2H-TaSe2 (P63/mmc), Sr substituting for Ta, 1 in 8; HSE06+D3(BJ); substitutional energy 2.0 eV